First-principles data

β-Si3N4(0001) with NH2 and NH coverages of 6.0 and 6.0 nm⁻², etch step (*N)2(*NH)SiBr + HF(g) → (*N)2SiBrF···*NH2 (HF adding across the Si-N back bond (to *NH)), 1.50 nm² supercell by r2SCAN+rVV10 => Si-F distance at the transition state (a bond that the reaction forms) 2.29 Å, N-H distance at the transition state (a bond that the reaction forms) 1.06 Å, F-H distance at the transition state (a bond that the reaction breaks) 1.47 Å, lower bound on the transition state's imaginary frequency 306 cm-1
the gas-phase reaction CH2CNH → CH2CN + H by optB88-vdW//PBE0-D3(BJ) => reaction enthalpy at 298 K 300.3 kJ/mol
HF-induced splitting of YCl2(H2O)-OY(OH)2(H2O) (Y2O3 model cluster) at its Y–O bond under aqueous conditions, 3 additional explicit water molecules, 1 M etchant, pathway in which the metal first binds the incoming group by LC-ωPBE-D3(BJ)/SMD//B3LYP-D4 (remark: this method missed its lab check; includes the metal's uptake of water; the metal may hold too few waters; forms with a further bridge, which can be much lower, were left out) => Gibbs energy of the reactant complex relative to the separated reactants (25 °C) -109.5 kJ/mol, Gibbs energy of the first transition state relative to the separated reactants (Y-F forms, 25 °C) -86.4 kJ/mol, Gibbs energy of the first intermediate relative to the separated reactants (with the bond whole and a new group other than water on the metal, 25 °C) -126.5 kJ/mol, Gibbs energy of the second transition state relative to the separated reactants (2 H transfers, 25 °C) -91.7 kJ/mol, Gibbs energy of the second intermediate relative to the separated reactants (with the bond whole and a new group other than water on the metal, 25 °C) -88.6 kJ/mol, Gibbs energy of the third transition state relative to the separated reactants (Y-O breaks, 25 °C) -85.3 kJ/mol
the aqueous cleavage of the Si-Si bond of Si(SiH3)(OH)F-SiH3 (a cluster model of silicon) by water, 3 further explicit waters, in pure water, associative path by PBE0-D3(BJ)/SMD//B3LYP-D4 (remark: this method missed its lab check) => Gibbs energy of the reactant complex relative to the separated reactants (25 °C) 7.9 kJ/mol, Gibbs energy of the first transition state relative to the separated reactants (Si-O forms and 2 H transfers, 25 °C) 53.8 kJ/mol, Gibbs energy of the intermediate relative to the separated reactants (adduct, 25 °C) 55.9 kJ/mol, Gibbs energy of the second transition state relative to the separated reactants (Si-Si breaks and 3 H transfers, 25 °C) 79.0 kJ/mol, Gibbs energy of the product complex relative to the separated reactants (25 °C) -91.6 kJ/mol
H-covered AlN(0001), reaction GeH4(g) + H* → GeH3* + H2(g) (exchange with a surface group; the molecule's H atom bonds to the surface group's H atom, and the rest of the molecule stays on the surface) at a surface Al atom, H on three top atoms in four, 1.00 nm² cell by RPBE//r2SCAN+rVV10 (remark: not checked against measurements) => adsorption energy before reaction (negative if bound) -0.37 eV, reaction energy (from the separated reactants to the separated products) -0.36 eV, reaction energy (from the separated reactants to the adsorbed products, before desorption) -0.49 eV, desorption energy of the gaseous product 0.13 eV
gaseous WH3Cp by PBE0-D3(BJ)//ωB97X-D3(BJ) (remark: a ground state's spin is unsure; strong spin-orbit coupling is left out) => energy of the singlet relative to the triplet 0.3 kJ/mol
NH3 on an isolated monolayer of MoS2, molecularly adsorbed at 0.72 per nm² by r2SCAN+rVV10 => deformation energy of the surface 0.00 eV, deformation energy of the adsorbate 0.00 eV, interaction energy of the deformed adsorbate and surface -0.17 eV, nonlocal dispersion term of the adsorption energy -0.10 eV, zero-point energy change on adsorption 0.02 eV, highest harmonic wavenumber of the adsorbate 3590 cm-1
4H-SiC, vacancy–aluminum defect pair (VC–AlSi), 4H polytype, charge 0, spin 1/2, on the hexagonal site of C and the quasi-cubic site of Si, about Cs symmetry, nucleus: C with 4 Si at 1.87 to 1.89 Å, 1.87 Å from the atom with the most spin by HSE => principal ¹³C hyperfine value (smallest in size) 14.1 MHz, principal ¹³C hyperfine value (middle in size) 14.3 MHz, principal ¹³C hyperfine value (largest in size) 28.9 MHz, core-polarization part of the isotropic ¹³C hyperfine coupling -4.27 MHz
a-InGaO (In:Ga = 1:1), O atom (bonded to 4 In; 2.68 Å from the defect) at an O vacancy holding two H (charge 0; as two H on metals; the missing O was bonded to 1 In and 2 Ga; nearest metals Ga at 1.8 Å, In at 2.1 Å, Ga at 2.9 Å, Ga at 3.0 Å and Ga at 3.3 Å) by r²SCAN (remark: such values missed their lab check; a learned potential made the glass; includes a lasting rearrangement of the glass) => quadrupole coupling C_Q of ¹⁷O -2.00 MHz, field-gradient asymmetry η 0.71
Ta2N (No. 164), random distribution of Al on the Ta sublattice, 9% of Ta sites, equivalent to 6.1 per 100 total lattice sites by LDA on PBEsol geometries => density of states at the Fermi level 0.38 states/(eV atom)
P-3m1 Pt2Al3(01-12) with a flat, clean surface, primitive surface mesh by PBEsol + Boltzmann transport (remark: the same calculation in r2SCAN missed its lab check on pure metals) => diffuseness 1 - p of electron scattering (share of drift momentum lost, 0 if specular) 0.507, added resistivity times thickness per surface of a thick film (averaged over current directions) 14.48 μΩ cm nm, added resistivity times thickness per surface of a thick film (current along [2-1-10]) 3.16 μΩ cm nm, added resistivity times thickness per surface of a thick film (current along [01-1-1]) 25.71 μΩ cm nm, diffuseness 1 - p of electron scattering (share of drift momentum lost, 0 if specular) (before relaxation) 0.495, added resistivity times thickness per surface of a thick film (if it were fully diffuse) 28.58 μΩ cm nm
a-InGaO (In:Ga = 3:1), In atom (with a share of the trapped electrons; neighbours O at 2.06, 2.13, 2.23 and 2.27 Å; nearest metal In at 2.71 Å; 2.03 Å from the defect) at an O vacancy holding one H (charge -1; as H on metal; the missing O was bonded to 2 In and 1 Ga; nearest metals In at 2.0 Å, In at 2.0 Å, In at 3.4 Å, In at 3.4 Å and In at 3.5 Å) by LAK on r2SCAN geometries (remark: such values missed their lab check, which had only other elements; a learned potential made the glass; metals trap two of the electrons, and in HSE06 such forms are almost never as stable as charge +1) => quadrupole coupling C_Q of ¹¹⁵In 323 MHz, field-gradient asymmetry η 0.85
the reaction CNH* → CN* + H* on N/Ti-terminated TiN(100) by harmonic transition-state theory on rev-vdW-DF2 (remark: this method missed its lab check on barriers) => log10 of the forward rate constant in s⁻¹ (200 °C) 8.8, log10 of the forward rate constant in s⁻¹ (300 °C) 9.9, log10 of the forward rate constant in s⁻¹ (400 °C) 10.8, log10 of the backward rate constant in s⁻¹ (300 °C, per site at unit coverages) 5.5
Ti_Zn near the a-Al2O3/a-InGaZn4O7 interface, in the amorphous InGaZn4O7, 2.3 Å away from interface 1 by HSE (remark: one site in one model; shallow levels aren't counted) => stable charge across the gap of amorphous InGaZn4O7 2 e
single Sb atom adsorbed on the bare Ta-terminated θ-TaN(0001) surface by rev-vdW-DF2 (remark: not checked against measurements) => adsorption energy from the free atom (negative if bound) -5.068 eV
TiHCpCl2 adsorbed on Al-terminated Al3Ti(110) by rev-vdW-DF2 => net Bader charge on the adsorbate -1.30 e, work function change on adsorption (one adsorbate per 1.4 nm²) -0.19 eV, highest harmonic wavenumber of the adsorbate 3163 cm-1
V2AlC (P63/mmc), interstitial H, another low site, H next to 3 Al and 2 V, 1.67 Å from the nearest ideal Al site by r²SCAN (remark: not checked against measurements) => relative energy (above r2SCAN's most stable site, which has H next to 3 V and 3 Al and 1 C; without zero-point energy) 0.24 eV
the gas-phase dissociation InCl(NMe2) → InCl + NMe2 by r2SCAN-D4//ωB97X-D3(BJ) (remark: not checked against measurements) => bond dissociation energy at 0 K 0.53 eV
gas-phase electron-impact dissociative ionization e + SiH2F2 → SiHF2⁺ + H + 2e by B2GP-PLYP-D3(BJ)//ωB97X-D3(BJ) (remark: not checked against measurements) => thermochemical threshold energy at 0 K 12.36 eV
amorphous 3:1:1 indium-gallium-zinc oxide, In atom (bonded to 5 O at 2.02 to 2.24 Å), quenched sample no. 1, free of defects by HSE06 on r2SCAN geometries (remark: such values missed their lab check, which had only other elements; a learned potential made the glass) => quadrupole coupling C_Q of ¹¹⁵In -282 MHz
Si2N2O in the amorphous state, reaction Si-O + NH3 → Si-NH2 + H-O of one molecule with one Si-O bond, for one representative 1.61 Å Si–O bond, attacked Si coordinated by 1 O and 3 N, leaving O by 2 Si, Si–O–Si angle 163° by PBE0-D3(BJ) on r2SCAN+rVV10 geometries (remark: barely checked against measurements; a learned potential made the glass; probably about 0.2 eV too low, to judge by coupled cluster on molecules; the highest of 2 saddles; a higher saddle may lie on the way) => transition-state energy (relative to the free gas and the empty glass) 2.95 eV
isolated neutral N–Kr atom pair, head-on impact, CM-frame energies, lowest electronic state obtained by scalar-relativistic Hartree-Fock (remark: not checked against measurements) => distance of closest approach (at 1000 eV) 0.4047 Å, distance of closest approach (at 3000 eV) 0.2566 Å
Fe(NO3)2(H2O)4⁺ (aq), octahedral, sextet, ligand bound by 2 O; ligand, in any protonation state: nitrate by B3LYP-D4/C-PCM with no outer waters => O-H bond length of the most positive H 0.974 Å, zero-point energy 345.5 kJ/mol, coordination number of Fe 6
surface-fluorinated monoclinic HfO2(-111) (F coverage: 18.3 atoms/nm²), reaction Hf* + 4 F* + 2 Hacnac(g) → Hf vacancy + HfF2(acnac)2(g) + 2 HF(g) (acnac = 4-iminopent-2-en-2-olate) at a top Hf atom (originally bonded to already come out onto the surface, 6.3 Å from its site, and has 6 F), reconstructed surface, 1.31 nm² cell by RPBE//r2SCAN+rVV10 (remark: r2SCAN+rVV10 missed its lab check on which materials etch; the surface has many rebuilt forms, and lower ones may exist; the surface is metastable, as it has a lower form) => overall reaction energy per atom removed 1.52 eV